* AuCu3-type ThSn3 [Pm-3m]: r²SCAN reflectance at 450 nm 64 %, reflectance at 550 nm 67 %, reflectance at 633 nm 64 %, reflectance at 650 nm 63 %